First-principles data

U2SbN2 [P-3m1, no. 164], Se dopant on a Sb site, site fraction 1/6 / HSE / total spin magnetic moment of the cell: 19.45 μB / largest atomic spin magnetic moment: 1.412 μB
FePt2Ga [I4/mmm], (100) surface, 7.8 Å film / HSE / calculated band gap E_g: 0.00 eV
Ca2MnFe3C4 [C2] / r²SCAN / electronic density of states near the Fermi level (within about 0.4 eV): 0.446 states/eV per atom
intermetallic Ta11Ru [Immm, no. 71] / SevenNet-0 (machine-learned potential) / isotropic shear modulus μ (Hill approximation): 18.82 GPa / Young's modulus (Voigt–Reuss–Hill average): 54.79 GPa / isotropic Poisson ratio (VRH): 0.456 / longitudinal sound speed in the polycrystalline material: 3.779 km s⁻¹ / transverse sound velocity v_t of the polycrystalline aggregate: 1.078 km s⁻¹ / θ_D^el: 140.0 K
calcium cadmium iodide (CaCdI4) [C2/m, no. 12] / PET-OMAD-S+D3(BJ) (machine-learned potential) / bulk modulus B_0: 20 GPa
InSb-IV [Cmcm, no. 63], Co dopant on an In site (site 1 of 2), site fraction 1/12 / GGA-PBEsol / electronic density of states near the Fermi level (within about 0.4 eV): 0.466 states/eV per atom
B20 PdAl, Li dopant on a Pd site, site fraction 1/16 / r²SCAN / cell parameter a: 4.867 Å / average distance from the impurity site to the 13 nearest atoms: 2.789 Å / change in cell volume per atom: 0.121 %
calcium palladium copper phosphide (Ca2PdCuP2) [P-6m2, no. 187] / GGA-PBEsol (remark: doubtful) / electronic density of states near the Fermi level (within about 0.4 eV): 0.269 states/eV per atom
PtTeCl2 [P-1, no. 2], free-standing 2D crystal, layer count 4 / r²SCAN+rVV10 / electron affinity χ: 5.65 eV
TaO2F [Imma, no. 74] / DD-RSH-CAM / calculated largest eigenvalue gap in the neighborhood of the Fermi level: 5.620 eV / calculated E_LUMO − E_HOMO: 5.620 eV [experiment: TaO2F (Pm-3m): optical gap 4.1 eV (powder, diffuse reflectance)]
intermetallic FeCo2 [C2/m, no. 12], (001)-oriented surface, 4.0-Å-thick slab / r²SCAN / net magnetic moment μ: 2.24 μB per atom
yttrium manganese carbide (YMnC2) [P6_3/mmc, no. 194], P dopant on a C site, site fraction 1/16 / GGA-PBEsol / cell parameter a: 3.381 Å / unit cell dimension c: 9.505 Å / ⟨d_NN⟩ at the dopant site: 1.757 Å / change in cell volume per atom: 2.595 %
η-Ti3Cu3O / SG4 / electronic density of states near the Fermi level (within about 0.4 eV): 0.907 states/eV per atom
V3Ag2SbS6 [P-62m, no. 189] / r²SCAN / cell parameter a: 5.481 Å / unit cell dimension c: 8.116 Å
CuPtF6 [P-31c], neutral Pt interstitial, 48-atom cell / GGA-PBEsol / electronic density of states near the Fermi level (within about 0.4 eV): 0.406 states/eV per atom / spin polarization near the Fermi level: -58.71 % / total spin magnetic moment of the cell: 5.783 μB / largest atomic spin magnetic moment: 1.097 μB
SiGeS2Se2 [P2_1, no. 4] / SevenNet-l3i5+D3(BJ) (machine-learned potential) / formation energy per atom: -0.44 eV per atom
La3PSe2 [C2/m, no. 12], (010)-oriented surface, 19.1-Å-thick slab / r²SCAN+SOC (remark: doubtful: it includes the strain energy of another functional's geometry) / surface energy: 1.26 J m-2
SrZn3 [Pmmn], (100) surface, 10.7 Å film / r²SCAN+SOC / electronic density of states near the Fermi level (within about 0.2 eV): 0.472 states/eV per atom
tantalum molybdenum chromium nitride (TaMo2CrN2) [P4mm, no. 99], Nb dopant on a Ta site, site fraction 1/4 / r²SCAN (remark: doubtful) / electronic density of states near the Fermi level (within about 0.4 eV): 0.378 states/eV per atom / spin polarization near the Fermi level: 16.42 % / total spin magnetic moment of the cell: 7.696 μB / largest atomic spin magnetic moment: 2.480 μB
Fr5Br2I3 [C2/m] / SOGGA / atomic volume: 54.3 Å³/atom
PtSi2 [Pnnm], Ga substituting for Si, 1 in 16 / r²SCAN-L / electronic density of states near the Fermi level (within about 0.4 eV): 0.362 states/eV per atom
intermetallic Zn3AlGa4 [R-3m, no. 166] / HSE / bulk modulus B_0: 62 GPa
intermetallic Mg3La2Zn3 [R3m, no. 160], Ni dopant on a Zn site (site 1 of 3), site fraction 1/12 / BEEF-vdW / electronic density of states near the Fermi level (within about 0.4 eV): 0.505 states/eV per atom
NiAs-type MgTe [P63/mmc], Ge substituting for Te, 6.25% Ge / r²SCAN / cell parameter a: 4.173 Å / unit cell dimension c: 6.927 Å / average distance from the impurity site to the 6 nearest atoms: 2.887 Å / change in cell volume per atom: -0.798 %